Computed values

r2SCAN predicts that a Ga atom (bonded to 4 O; 2.47 Å from the defect) at an O vacancy holding one H (charge +1; as H on metal; the missing O was bonded to 1 In and 2 Ga; nearest metals Ga at 1.8 Å, In at 2.2 Å, Ga at 2.5 Å, Ga at 3.4 Å and Ga at 3.8 Å) in amorphous In-Ga-Zn oxide (In:Ga:Zn = 2:3:1) (remark: not checked against measurements; a learned potential made the glass; without the cell's charged background, about 0.2 eV higher per unit of positive charge; with the core hole its sign may differ) has an initial-state chemical shift of the Ga 1s binding energy from its mean in the defect-free film of 0.66 eV and an initial-state Ga 1s core-level shift (CLS) from the same atom's binding energy in the pristine structure of 0.22 eV.
r2SCAN predicts that a Ga atom (bonded to 4 O; 3.71 Å from the defect) at interstitial H (charge +1; as a hydroxyl; nearest metals Ga at 2.4 Å, Zn at 2.6 Å, In at 3.0 Å, Ga at 3.1 Å and Zn at 3.3 Å) in amorphous In-Ga-Zn-O (In:Ga:Zn = 1:3:2) (remark: not checked against measurements; a learned potential made the glass; without the cell's charged background, about 0.2 eV higher per unit of positive charge; with the core hole its sign may differ) has an initial-state chemical shift of the Ga 1s binding energy from its mean in the defect-free film of 0.04 eV and an initial-state Ga 1s core-level shift (CLS) from the same atom's binding energy in the pristine structure of 0.04 eV.
r2SCAN gives a Ga atom (bonded to 5 O; 3.95 Å from the defect) at an O vacancy holding one H (charge +1; as H on metal; the missing O was bonded to 1 In and 2 Ga; nearest metals Ga at 1.6 Å, In at 2.3 Å, Ga at 2.7 Å, Ga at 2.9 Å and Ga at 3.2 Å) in amorphous InGaO_x (In/Ga = 1/5) (remark: not checked against measurements; a learned potential made the glass; includes a lasting rearrangement of the glass; without the cell's charged background, about 0.2 eV higher per unit of positive charge; with the core hole its sign may differ) an initial-state chemical shift of the Ga 1s binding energy from its mean in the defect-free film of 0.16 eV and an initial-state Ga 1s core-level shift (CLS) from the same atom's binding energy in the pristine structure of 0.20 eV.
r2SCAN predicts that a Ga atom (bonded to 4 O; 3.16 Å from the defect) at an O vacancy holding one H (charge +1; as H on metal; the missing O was bonded to 3 Ga; nearest metals Ga at 1.9 Å, Ga at 1.9 Å, Ga at 2.2 Å, Ga at 3.2 Å and Ga at 3.4 Å) in amorphous form of Ga2O3 (remark: not checked against measurements; a learned potential made the glass; without the cell's charged background, about 0.2 eV higher per unit of positive charge; with the core hole its sign may differ) has an initial-state chemical shift of the Ga 1s binding energy from its mean in the defect-free film of 0.03 eV and an initial-state Ga 1s core-level shift (CLS) from the same atom's binding energy in the pristine structure of 0.08 eV.
r2SCAN predicts that a Ga atom (bonded to 5 O; to 4 O without the defect; 2.61 Å from the defect) at interstitial H (charge +1; as a hydroxyl; nearest metals Ga at 2.5 Å, In at 2.6 Å, Ga at 2.6 Å, In at 2.7 Å and In at 2.8 Å) in amorphous In-Ga-Zn-O (In:Ga:Zn = 3:2:1) (remark: not checked against measurements; a learned potential made the glass; without the cell's charged background, about 0.2 eV higher per unit of positive charge; with the core hole its sign may differ) has an initial-state chemical shift of the Ga 1s binding energy from its mean in the defect-free film of -0.18 eV and an initial-state Ga 1s core-level shift (CLS) from the same atom's binding energy in the pristine structure of 0.00 eV.
r2SCAN predicts that a Ga atom (bonded to 4 O; 2.94 Å from the defect) at interstitial H (charge +1; as a hydroxyl; nearest metals Ga at 2.3 Å, Zn at 2.5 Å, Zn at 2.5 Å, Ga at 2.9 Å and Ga at 3.1 Å) in amorphous GaZnO_x (Ga/Zn = 2/1) (remark: not checked against measurements; a learned potential made the glass; without the cell's charged background, about 0.2 eV higher per unit of positive charge; with the core hole its sign may differ) has an initial-state chemical shift of the Ga 1s binding energy from its mean in the defect-free film of 0.04 eV and an initial-state Ga 1s core-level shift (CLS) from the same atom's binding energy in the pristine structure of 0.08 eV.
r2SCAN predicts that a Ga atom (neighbours O at 1.89, 1.92, 1.97 and 2.13 Å; H at 1.68 Å; nearest metal Ga at 3.02 Å; 1.68 Å from the defect) at an O vacancy with one H 3.6 Å away (charge -1; as H on metal; the missing O was bonded to 1 In and 2 Ga; the metals nearest to the vacant site are In at 1.5 Å, Ga at 1.7 Å, In at 2.5 Å, Ga at 3.0 Å and Ga at 3.3 Å) in amorphous InGaO_x (In/Ga = 1/2) (remark: not checked against measurements; a learned potential made the glass; metals trap two of the electrons, and in HSE06 such forms are almost never as stable as charge +1; without the cell's charged background, about 0.2 eV higher per unit of positive charge; with the core hole its sign may differ) has an initial-state chemical shift of the Ga 1s binding energy from its mean in the defect-free film of 0.27 eV and an initial-state Ga 1s core-level shift (CLS) from the same atom's binding energy in the pristine structure of 0.23 eV.
r2SCAN gives a Ga atom (bonded to 4 O; 2.93 Å from the defect) at an O vacancy holding one H (charge +1; as H on metal; the missing O was bonded to 2 Ga and 1 Zn; nearest metals Ga at 1.8 Å, Ga at 2.2 Å, Zn at 2.4 Å, Ga at 2.9 Å and Ga at 3.1 Å) in amorphous Ga-Zn oxide (Ga:Zn = 5:1) (remark: not checked against measurements; a learned potential made the glass; without the cell's charged background, about 0.2 eV higher per unit of positive charge; with the core hole its sign may differ) an initial-state chemical shift of the Ga 1s binding energy from its mean in the defect-free film of 0.04 eV and an initial-state Ga 1s core-level shift (CLS) from the same atom's binding energy in the pristine structure of 0.00 eV.
r2SCAN gives a Ga atom (with a share of the trapped electrons; neighbours O at 1.88, 1.90, 2.05 and 2.14 Å; nearest metal Ga at 2.44 Å; 3.93 Å from the defect) at an O vacancy holding one H (charge -1; as H on metal; the missing O was bonded to 1 In, 2 Ga and 1 Zn; nearest metals Ga at 1.7 Å, Zn at 2.1 Å, In at 2.3 Å, Ga at 2.6 Å and Ga at 3.4 Å) in amorphous In-Ga-Zn oxide (In:Ga:Zn = 1:4:1) (remark: not checked against measurements; a learned potential made the glass; metals trap two of the electrons, and in HSE06 such forms are almost never as stable as charge +1; includes a lasting rearrangement of the glass; without the cell's charged background, about 0.2 eV higher per unit of positive charge; with the core hole its sign may differ) an initial-state chemical shift of the Ga 1s binding energy from its mean in the defect-free film of -0.01 eV and an initial-state Ga 1s core-level shift (CLS) from the same atom's binding energy in the pristine structure of -0.14 eV.
r2SCAN predicts that a Ga atom (bonded to 4 O; 3.90 Å from the defect) at an O vacancy (charge +2; the missing O was bonded to 2 Ga and 1 Zn; nearest metals Zn at 1.6 Å, Ga at 2.2 Å, Ga at 2.6 Å, Zn at 3.2 Å and Ga at 3.3 Å) in amorphous Ga-Zn oxide (Ga:Zn = 1:1) (remark: not checked against measurements; a learned potential made the glass; includes a lasting rearrangement of the glass; without the cell's charged background, about 0.2 eV higher per unit of positive charge; with the core hole its sign may differ) has an initial-state chemical shift of the Ga 1s binding energy from its mean in the defect-free film of 0.52 eV and an initial-state Ga 1s core-level shift (CLS) from the same atom's binding energy in the pristine structure of 0.32 eV.
r2SCAN predicts that a Ga atom (bonded to 4 O; 2.90 Å from the defect) at an O vacancy (charge +2; the missing O was bonded to 1 Ga and 3 Zn; nearest metals Zn at 2.2 Å, Zn at 2.4 Å, Zn at 2.8 Å, Ga at 2.9 Å and Ga at 3.1 Å) in amorphous GaZnO_x (Ga/Zn = 1/5) (remark: not checked against measurements; a learned potential made the glass; includes a lasting rearrangement of the glass; without the cell's charged background, about 0.2 eV higher per unit of positive charge; with the core hole its sign may differ) has an initial-state chemical shift of the Ga 1s binding energy from its mean in the defect-free film of -0.06 eV and an initial-state Ga 1s core-level shift (CLS) from the same atom's binding energy in the pristine structure of -0.09 eV.
r2SCAN gives a Ga atom (bonded to 4 O; 3.33 Å from the defect) at an O vacancy holding one H (charge +1; as H on metal; the missing O was bonded to 1 In and 2 Ga; nearest metals Ga at 1.8 Å, Ga at 2.2 Å, In at 3.3 Å, In at 3.4 Å and Ga at 3.5 Å) in amorphous In-Ga-Zn-O (In:Ga:Zn = 1:2:1) (remark: not checked against measurements; a learned potential made the glass; without the cell's charged background, about 0.2 eV higher per unit of positive charge; with the core hole its sign may differ) an initial-state chemical shift of the Ga 1s binding energy from its mean in the defect-free film of -0.26 eV and an initial-state Ga 1s core-level shift (CLS) from the same atom's binding energy in the pristine structure of -0.04 eV.